Crystal; Space group; Method; Enthalpy of formation [eV atom⁻¹]
Pd1 Sc4 Te1; P2_1/m; DFT (r2SCAN); -0.77